DFT results

Compound & Space group & Case & Method & Remark & Result \\
\hline
WMo2Al & Fm-3m & neutral Al-on-Mo antisite defect, 32-site supercell & r2SCAN & - & density of states N(E) averaged over approximately EF ± 0.4 eV 0.803 states/eV per atom \\
Cu2In3 & P-3m1 & - & r2SCAN & - & density of states N(E) averaged over approximately EF ± 0.4 eV 0.333 states/eV per atom \\
LaAg3Zn2 & P6/mmm & neutral Zn vacancy, 36-site supercell & r2SCAN+SOC & - & density of states N(E) averaged over approximately EF ± 0.4 eV 0.561 states/eV per atom \\
GaSnBi & Cm & - & SevenNet-l3i5 (machine-learned potential) & doubtful: it relaxed to a cell whose proportions differ from the given one's by over 8% & shear modulus (VRH average) 2.95 GPa; Hill-averaged Young's modulus 8.65 GPa; polycrystalline Poisson's ratio ν (Hill average) 0.465; polycrystalline longitudinal sound velocity 2.342 km/s; aggregate shear-wave velocity VS 0.600 km/s; elastic Debye temperature θD 68.15 K \\
TaVCu & Cmmm & - & PET-OMAD-S (machine-learned potential) & - & formation energy 0.07 eV atom⁻¹ \\
K4ThO4(010) & C2/m & 5.6 Å thick layer & HSE06 & - & EA 1.38 eV \\
MgSc4PtCu2 & R-3m & - & optB88-vdW & - & density of states N(E) averaged over approximately EF ± 0.4 eV 0.822 states/eV per atom \\
PtNi3(11-20) & R-3m & 6.5 Å thick layer & HSE06 & doubtful & workfunction 4.38 eV \\
ZrTi3N2 & Amm2 & neutral Ti vacancy (site 2 of 2), 24-atom cell & HSE12 & - & density of states N(E) averaged over approximately EF ± 0.4 eV 0.337 states/eV per atom \\
ScIn2Ga3N6 & Cm & neutral N vacancy (site 1 of 6), 36-atom cell, μi = μi(pure element) & HSE06 & doubtful: it includes the strain energy of another functional's geometry & defect formation energy 2.59 eV \\
WMoTe4 & Cmm2 & atomically thin sheet, 3L & r2SCAN & doubtful & electron effective mass 0.41 m0 \\
CaMg5ZnCu & Imm2 & - & PET-OMat-S (machine-learned potential) & - & bulk modulus K 38 GPa \\